Computed values

Calculations on monoclinic ordered TaMo0.5W0.5SiC3 (Cm) with AM05 yield a density of states within about 0.4 eV of the Fermi level of 0.422 states/eV per atom.
With r2SCAN+SOC, we obtain for the As(P) defect in orthorhombic Pd2SnP (Pnma) (1 in every 8 substituted) a density of states within about 0.4 eV of the Fermi level of 0.289 states/eV per atom.
With r2SCAN, we obtain for the W(In) defect in L12 Pt3In (Pm-3m) (1 in every 8 substituted) a density of states within about 0.4 eV of the Fermi level of 0.549 states/eV per atom.
With r2SCAN+rVV10, we obtain for the Cu(Ir) defect in cubic TiIrCoAl (F-43m) (1 in every 8 substituted) a density of states within about 0.4 eV of the Fermi level of 0.353 states/eV per atom, a net spin moment of the cell of 9.92 μB and a largest spin moment on one atom of 1.399 μB.
With optB86b-vdW, we obtain for trigonal ordered TaPtSe2.5Te1.5 (P3m1) a density of states within about 0.4 eV of the Fermi level of 0.424 states/eV per atom.
Calculations on the Co(Zn) defect in tetragonal ordered Mg0.5Zn0.5Rh2Ga (P4/mmm) (1 in every 4 substituted) with PBEsol yield a density of states within about 0.4 eV of the Fermi level of 0.437 states/eV per atom, a spin polarisation near the Fermi level of -22.66 %, a net spin moment of the cell of 2.737 μB and a largest spin moment on one atom of 1.947 μB.
Calculations on the Sn(Ga) defect (4-fold site) in orthorhombic La2Au4AgGa3 (C222) (1 in every 9 substituted) with r2SCAN+SOC yield a density of states within about 0.4 eV of the Fermi level of 0.521 states/eV per atom.
Calculations on the V(Au)^0 defect (site 2 of 3) in orthorhombic Pd2Au5Ag (Pbam) (32-atom supercell) with r2SCAN yield a density of states within about 0.4 eV of the Fermi level of 0.337 states/eV per atom.